DFT results

the reaction Mo(NH3)Br2* → MoBr2* + NH3* on Mo/N-terminated β-Mo2N(001) by RPBE//rev-vdW-DF2 (remark: this method puts whole depositions too far uphill; the program warned about an electronic state) => reaction energy relative to isolated adsorbed species, without coadsorbate interactions 0.08 eV